Computed values

* La-doped, O-deficient tetragonal Hf0.5Zr0.5O2 (P42/nmc) with La on 6.25% of cation sites and compensating vacancies on 1.56% of O sites, lattice-matched to the polar phase's (111) plane under -2% biaxial strain, own minimum-energy orientation, cation disorder from a single Hf15Zr15La2O63 SQS: r²SCAN+rVV10 (remark: not checked against measurements; the tetragonal cell is distorted, and is tetragonal only on average) average high-frequency dielectric constant ε∞ 4.82
* monoclinic (P21/c) Hf0.5Zr0.5O2 with La on 3.12% of the cation sites, Gd on 3.12% of the cation sites and compensating vacancies on 1.56% of the O sites, stress-free, one quasi-random Hf15Zr15LaGdO63 cell: LDA (remark: not checked against measurements) average high-frequency dielectric constant ε∞ 5.10
* P42/nmc ZrO2 with 12.5 cation% Si layered plane by plane into adjacent cation planes normal to the polar phase's b-axis, unstrained Zr28Si4O64 supercell: r2SCAN (remark: not checked against measurements) average high-frequency dielectric constant ε∞ 4.91
* polar orthorhombic HfO2 whose cation sites are 12.5% Gd and 6.25% Si, with 3.12% of the O sites vacant to compensate, zero pressure, one Hf26Gd4Si2O62 SQS: LDA (remark: not checked against measurements; the polar phase is strongly distorted) average high-frequency dielectric constant ε∞ 4.90
* tetragonal (P42/nmc) HfO2 co-doped with Y on 6.25% and Ti on 3.12% of the cation sites, with compensating vacancies on 1.56% of the O sites, zero pressure, one Hf29Y2TiO63 SQS: r²SCAN+rVV10 (remark: not checked against measurements) average high-frequency dielectric constant ε∞ 4.74
* monoclinic (P21/c) Hf0.5Zr0.5O2 with Gd on 3.12% of the cation sites, Sc on 3.12% of the cation sites and compensating vacancies on 1.56% of the O sites, stress-free, one quasi-random Hf15Zr15GdScO63 cell: r²SCAN+rVV10 (remark: not checked against measurements) average high-frequency dielectric constant ε∞ 4.69
* monoclinic (P21/c) HfO2 with Gd on 12.5% of the cation sites, Ge on 6.25% of the cation sites and compensating vacancies on 3.12% of the O sites, stress-free, one quasi-random Hf26Gd4Ge2O62 cell: r2SCAN (remark: not checked against measurements; a more distorted form of the stress-free monoclinic phase is lower) average high-frequency dielectric constant ε∞ 4.41
* tetragonal (P42/nmc) ZrO2:Al,F with Al at a cation-site fraction of 6.25% and F at an anion-site fraction of 3.12%, zero pressure, one Zr30Al2O62F2 SQS: r²SCAN+rVV10 (remark: not checked against measurements) average high-frequency dielectric constant ε∞ 4.92
* polar orthorhombic ZrO2 (space group 29) with cation-site Yb at 12.5% and compensating O vacancies on 3.12% of the O sublattice, zero pressure, one Zr28Yb4O62 SQS: PBEsol (remark: not checked against measurements) average high-frequency dielectric constant ε∞ 5.32
* Bi-doped, O-deficient tetragonal ZrO2 (P42/nmc) with Bi on 12.5% of cation sites and compensating vacancies on 3.12% of O sites, zero pressure, one Zr28Bi4O62 SQS: HSE06 (remark: not checked against measurements; the tetragonal cell is distorted, and is tetragonal only on average) average high-frequency dielectric constant ε∞ 4.89
* monoclinic HfO2, space group P21/c, with Sc on 12.5% and Ta on 12.5% of cation sites, zero pressure, one Hf24Sc4Ta4O64 SQS: PBEsol (remark: not checked against measurements) average high-frequency dielectric constant ε∞ 5.10
* polar orthorhombic (Pca21) Hf0.5Zr0.5O2 with Y on 3.12% of the cation sites, Sc on 3.12% of the cation sites and compensating vacancies on 1.56% of the O sites, stress-free, one quasi-random Hf15Zr15YScO63 cell: HSE06 (remark: not checked against measurements) average high-frequency dielectric constant ε∞ 4.49
* polar orthorhombic (Pca21) ZrO2 with N on 3.12% of the anion sites and H on 3.12% of the anion sites, unstrained Zr32O60N2H2 supercell: r2SCAN (remark: not checked against measurements) average high-frequency dielectric constant ε∞ 5.17
* Ce-substituted Pca2₁ ZrO2, 9.38% of cation sites, zero pressure, one Zr29Ce3O64 SQS: HSE06 (remark: not checked against measurements) average high-frequency dielectric constant ε∞ 4.77
* monoclinic ZrO2 of space group P21/c doped with Gd (3.12% of cation sites) and Ga (3.12% of cation sites), compensated by vacancies on 1.56% of O sites, zero pressure, one Zr30GdGaO63 SQS: LDA (remark: not checked against measurements) average high-frequency dielectric constant ε∞ 5.22
* monoclinic ZrO2 of space group P21/c doped with Ga at a 6.25% cation-site fraction and F at a 3.12% anion-site fraction, zero pressure, one Zr30Ga2O62F2 SQS: r²SCAN+rVV10 (remark: not checked against measurements) average high-frequency dielectric constant ε∞ 4.76
* tetragonal (P42/nmc) Hf0.5Zr0.5O2 with C on 6.25% of the cation sites, stress-free, one quasi-random Hf15Zr15C2O64 cell: HSE06 (remark: not checked against measurements; the tetragonal cell is distorted, and is tetragonal only on average) average high-frequency dielectric constant ε∞ 4.42
* ZrO2 (polar orthorhombic, No. 29) doped with Lu and Nb on 3.12% and 3.12% of the cation sites respectively, zero pressure, one Zr30LuNbO64 SQS: LDA (remark: not checked against measurements) average high-frequency dielectric constant ε∞ 5.53
* polar orthorhombic ZrO2 (space group 29) with cation-site K at 6.25% and compensating O vacancies on 4.69% of the O sublattice, zero pressure, one Zr30K2O61 SQS: r2SCAN (remark: not checked against measurements; a more distorted form of the stress-free polar phase is lower) average high-frequency dielectric constant ε∞ 4.85
* monoclinic (P21/c) HfO2 with Al on 3.12% of the cation sites and Nb on 3.12% of the cation sites, stress-free, one quasi-random Hf30AlNbO64 cell: HSE06 (remark: not checked against measurements) average high-frequency dielectric constant ε∞ 4.29
* monoclinic Hf0.5Zr0.5O2, space group P21/c, with In on 3.12% and Ta on 3.12% of cation sites, zero pressure, one Hf15Zr15InTaO64 SQS: r2SCAN (remark: not checked against measurements) average high-frequency dielectric constant ε∞ 4.72
* polar orthorhombic (Pca21) HfO2 with Al on 12.5% of the cation sites and compensating vacancies on 3.12% of the O sites, with the dopants filling adjacent cation planes in turn, normal to the polar phase's c axis, stress-free, Hf28Al4O62 cell: PBEsol (remark: not checked against measurements) average high-frequency dielectric constant ε∞ 4.88
* tetragonal (P42/nmc) Hf0.25Zr0.75O2 with Ge on 6.25% of the cation sites, stress-free, one quasi-random Zr23Hf7Ge2O64 cell: r2SCAN (remark: not checked against measurements; the cell is held, and may deform if free) average high-frequency dielectric constant ε∞ 4.93
* ZrO2 (polar orthorhombic, No. 29) doped with Lu and Nb on 12.5% and 12.5% of the cation sites respectively, zero pressure, one Zr24Lu4Nb4O64 SQS: HSE06 (remark: not checked against measurements) average high-frequency dielectric constant ε∞ 4.73
* HfO2 (polar orthorhombic, No. 29) doped with Al and Ta on 6.25% and 6.25% of the cation sites respectively, zero pressure, one Hf28Al2Ta2O64 SQS: r²SCAN+rVV10 (remark: not checked against measurements) average high-frequency dielectric constant ε∞ 4.72
* HfO2 (polar orthorhombic, Pca2_1) with Zr on 25% of cation sites, dopants filling adjacent cation planes in turn, the planes perpendicular to the orthorhombic c axis of the polar phase, unstrained Hf24Zr8O64 supercell: LDA (remark: not checked against measurements) average high-frequency dielectric constant ε∞ 5.25
* polar orthorhombic HfO2 (space group 29) with cation-site Cd at 9.38% and compensating O vacancies on 4.69% of the O sublattice, zero pressure, one Hf29Cd3O61 SQS: HSE06 (remark: not checked against measurements) average high-frequency dielectric constant ε∞ 4.34
* tetragonal (P42/nmc) ZrO2 with Sn on 6.25% of the cation sites, stress-free, one quasi-random Zr30Sn2O64 cell: r²SCAN+rVV10 (remark: not checked against measurements) average high-frequency dielectric constant ε∞ 5.06
* polar orthorhombic ZrO2 whose cation sites are 6.25% Ga and 6.25% Sc, with 3.12% of the O sites vacant to compensate, zero pressure, one Zr28Ga2Sc2O62 SQS: PBEsol (remark: not checked against measurements; the polar phase is strongly distorted) average high-frequency dielectric constant ε∞ 5.35
* tetragonal (P42/nmc) ZrO2 co-doped with La on 6.25% and Gd on 6.25% of the cation sites, with compensating vacancies on 3.12% of the O sites, zero pressure, one Zr28La2Gd2O62 SQS: r²SCAN+rVV10 (remark: not checked against measurements) average high-frequency dielectric constant ε∞ 4.99
* Ga-doped, O-deficient tetragonal ZrO2 (P42/nmc) with Ga on 6.25% of cation sites and compensating vacancies on 1.56% of O sites, lattice-matched to the polar phase's (111) plane under -3% biaxial strain, own minimum-energy orientation, cation disorder from a single Zr30Ga2O63 SQS: r2SCAN (remark: not checked against measurements; the tetragonal cell is distorted, and is tetragonal only on average) average high-frequency dielectric constant ε∞ 4.88
* polar orthorhombic Hf0.5Zr0.5O2 (space group 29) with cation-site Y at 6.25% and compensating O vacancies on 1.56% of the O sublattice, zero pressure, one Hf15Zr15Y2O63 SQS: LDA (remark: not checked against measurements) average high-frequency dielectric constant ε∞ 5.24